Calculated properties

[LAK on r²SCAN geometries] amorphous In-Zn-O with In:Zn = 1:2, Zn atom (bonded to 3 O and 1 H; to 4 O without the defect; 1.73 Å from the defect) at an O vacancy with one H 3.9 Å away (charge -1; as H on metal; the missing O was bonded to 1 In and 3 Zn; the metals nearest to the vacant site are In at 1.7 Å, Zn at 1.8 Å, In at 2.4 Å, In at 2.5 Å and Zn at 3.2 Å) (remark: such values missed their lab check; a learned potential made the glass; it may ionize in a larger cell; metals trap two of the electrons, and in HSE06 such forms are almost never as stable as charge +1; includes a lasting rearrangement of the glass): ⁶⁷Zn quadrupolar coupling constant C_Q = 19.5 MHz
[DFT (r2SCAN)] amorphous Ga-Zn-O with Ga:Zn = 1:2, Zn atom (bonded to 3 O; to 4 O without the defect; 2.36 Å from the defect) at an O vacancy (charge 0; the missing O was bonded to 3 Ga and 1 Zn; nearest metals Ga at 1.6 Å, Ga at 1.7 Å, Ga at 2.1 Å, Zn at 2.4 Å and Ga at 3.1 Å) (remark: such values missed their lab check; a learned potential made the glass): ⁶⁷Zn quadrupolar coupling constant C_Q = 48.7 MHz, asymmetry parameter of the nuclear quadrupole interaction = 0.39